near-interface Si dangling bond backed by three N, Si<sub>3</sub>N<sub>4</sub> on the polar faces of GaN, 1.0 Å into the amorphous Si3N4 from interface 2, the N face, (000-1), of GaN against Si3N4, total charge 0, reaction: Si• + H2O → Si-OH + H by RPBE (remark: one path at one site in one model; the released atom ends up bonded, not free; not checked against measurements) -> energy of the initial state relative to the neutral dangling bond alone and H2O in the gas 1.36 eV
bimolecular oxidative-addition reaction between RhCl3(g) and SiH4(g) producing RhH(SiH3)Cl3(g) by transition-state theory with Eckart tunneling on PW6B95-D3(BJ)//ωB97X-D3(BJ) (remark: the same calculation in ωB97M-V missed its lab check on rates; a ground state's spin is unsure; overstated, as the saddle lies below the reactants; may be far slower at low pressure) -> log10 of the rate constant in cm³ molecule⁻¹ s⁻¹ (100 °C, high-pressure limit) -9.4, log10 of the rate constant in cm³ molecule⁻¹ s⁻¹ (200 °C, high-pressure limit) -9.5, log10 of the rate constant in cm³ molecule⁻¹ s⁻¹ (300 °C, high-pressure limit) -9.8, log10 of the rate constant in cm³ molecule⁻¹ s⁻¹ (400 °C, high-pressure limit) -10.3
C<sub>2</sub>F<sub>3</sub>I → CFICF + F (gas phase), parent molecule: trifluoroiodoethylene by PBE0-D3(BJ)//ωB97X-D3(BJ) (remark: not checked against measurements) -> bond dissociation energy at 0 K 5.28 eV
amorphous oxide with a metal composition of In:Ga:Zn = 2:2:1, O atom (of a hydroxyl; neighbours Ga at 1.94 Å (which has 4 O), In at 2.23 Å (6 O), In at 2.36 Å (6 O); H at 0.984 Å; 0.98 Å from the defect) at interstitial H (charge -1; as a hydroxyl; nearest metals Ga at 2.6 Å, In at 2.6 Å, Ga at 2.6 Å, In at 2.7 Å and Ga at 3.1 Å) by HSE06 ΔSCF on r2SCAN geometries (remark: a learned potential made the glass; it may ionize in a larger cell; metals trap two of the electrons, and in HSE06 such forms are almost never as stable as charge +1; without the cell's charged background, about 0.2 eV higher per unit of positive charge) -> core-level O 1s binding-energy shift (relative to its element's mean in the defect-free film) 2.20 eV